According to DFT-r2SCAN, the (20-23) face of hexagonal Al6Nb3Sc4Zr in P6mm, hexagonal has an E_surf of 1.9 J m⁻². At the DFT-r2SCAN level, the (211) face of cubic AlLu3N in Pm-3m, cubic shows an E_surf of 1.6 J m⁻². According to DFT-r2SCAN, the (100) face of Ti2Ni-type CoHf2 (spin-unpolarized) has an E_surf of 2.1 J m⁻². When TiO2 (rutile, P42/mnm) is measured, the mean surface energy is 2.2 J/m² (calorimetry). At the DFT-r2SCAN level, the (111) face of monoclinic titania in C2/m, monoclinic shows an E_surf of 0.8 J m⁻². At the r2SCAN+U+rVV10 level, the (01-1) surface of Cu3O2(O2) in P-1 (remark: may be polar) shows an E_surf of 1.1 J m⁻². At the r2SCAN+rVV10 level, the (116) surface of chalcopyrite BeSiAs2 in I-42d shows an E_surf of 1.3 J m⁻². According to DFT-r2SCAN, the (001) face of triclinic O24PdSn5Sr12 in P-1, triclinic has an E_surf of 0.8 J m⁻². According to DFT-r2SCAN, the (001) face of tetragonal CuNb2Ni5 in P4/mmm, tetragonal (spin-unpolarized) has an E_surf of 2.6 J m⁻². At the r2SCAN+rVV10 level, the (311) face of cubic Ba2O6PbTi in Fm-3m, cubic shows an E_surf of 1.2 J m⁻². According to DFT-r2SCAN, the (21-31) face of hexagonal Ir3Ru3V in P6_3/m, hexagonal has an E_surf of 3.1 J m⁻². According to r2SCAN+rVV10, the (20-1) face of monoclinic AgBa6S5 in C2/m, monoclinic has an E_surf of 0.7 J m⁻². At the DFT-r2SCAN level, the (010) face of orthorhombic calcium strontium orthosilicate in Pnma, orthorhombic shows an E_surf of 1.0 J m⁻². According to DFT-r2SCAN, the (010) surface of orthorhombic CaTiO3 in Pnma has an E_surf of 1.1 J m⁻². At the DFT-r2SCAN level, the (31-1) surface of TiNbN2 in C2/m shows an E_surf of 1.5 J m⁻². At the DFT-r2SCAN level, the (211) face of tetragonal Cu2MgSc2 in P4/mbm, tetragonal shows an E_surf of 1.4 J m⁻². At the r2SCAN+rVV10 level, the (100) face of monoclinic B2HfMg3O8 in P2_1/c, monoclinic shows an E_surf of 1.2 J m⁻². According to DFT-r2SCAN, the (201) face of orthorhombic GeMoSi in Pnma, orthorhombic has an E_surf of 2.2 J m⁻². According to DFT-r2SCAN, the (100) face of cubic Ga6Na4Pt7 in Im-3m, cubic has an E_surf of 1.0 J m⁻². According to DFT-r2SCAN, the (10-2) face of monoclinic Al3MgNa6O12ScSn in C2, monoclinic has an E_surf of 0.8 J m⁻². According to DFT-r2SCAN, the (0001) face of trigonal Al3InTe6 in P3_1, trigonal (remark: may be polar) has an E_surf of 0.5 J m⁻². At the DFT-r2SCAN level, the (102) face of tetragonal CaEu2Zn in P4/mmm, tetragonal shows an E_surf of 0.7 J m⁻². According to DFT-r2SCAN, the (111) face of orthorhombic NiPrSn3 in Cmmm, orthorhombic (spin-unpolarized) has an E_surf of 0.9 J m⁻². According to DFT-r2SCAN, the (112) face of tetragonal Al2Ga2Re3Si4Tc in P4mm, tetragonal (remark: may be polar) has an E_surf of 2.4 J m⁻². According to r2SCAN+U, the (01-12) surface of Ba3NiTa2O9 in P-3m1 has an E_surf of 1.0 J m⁻². According to DFT-r2SCAN, the (010) face of monoclinic HfMgN6Zr4 in C2/m, monoclinic has an E_surf of 1.6 J m⁻². According to r2SCAN+rVV10, the (001) face of tetragonal As2BaIr2 in I4/mmm, tetragonal has an E_surf of 0.8 J m⁻². At the DFT-r2SCAN level, the (110) face of cubic Al3Sc2W in P4_332, cubic shows an E_surf of 1.6 J m⁻². According to r2SCAN+rVV10, the (010) surface of Al5AsP4 in Cmc21 has an E_surf of 1.0 J m⁻². At the DFT-r2SCAN level, the (001) surface of Ba2Sr2Hf3Nb4O15 in P4/mmm shows an E_surf of 1.1 J m⁻². According to DFT-r2SCAN, the (20-23) surface of YRh2 in P63/mmc has an E_surf of 2.0 J m⁻². At the r2SCAN+rVV10 level, the (010) face of orthorhombic S2Sc2Te in Immm, orthorhombic shows an E_surf of 0.6 J m⁻². According to r2SCAN+rVV10, the (102) face of tetragonal Cl5Cs3Mg in I4/mcm, tetragonal has an E_surf of 0.3 J m⁻².